Q: What does HSE06 give for LiSm9Ir4O24 (I41) (remark: 4f levels left out)?
A: The calculated smallest valence-to-conduction band separation at the same k-point is 1.70 eV.

Q: What does HSE06 give for triclinic BaSr6PbBe4Ti7O26 (P1)?
A: The calculated smallest valence-to-conduction band separation at the same k-point is 3.45 eV and the calculated band gap including spin-orbit coupling is 3.24 eV.

Task: estimate the r2SCANh result for trigonal Li5BaYHgSb4 (P3m1).
Answer: calculated smallest valence-to-conduction band separation at the same k-point 0.49 eV, calculated density 5.41 g/cm^3 and decomposition energy ΔEd (compound minus competing phases) 22 meV/atom

Q: What does HSE06 give for Hg(NH2)Br (Pmma)?
A: The calculated smallest valence-to-conduction band separation at the same k-point is 3.53 eV.